Calculated properties

cubic Ta6SnSb (Pm-3, cubic); DFT (PBE); net magnetic moment μ 0.00 Bohr magnetons per atom
cubic Sr6ThO8 (Fm-3m, cubic); r2SCAN meta-GGA; net magnetic moment μ 0.00 Bohr magnetons per atom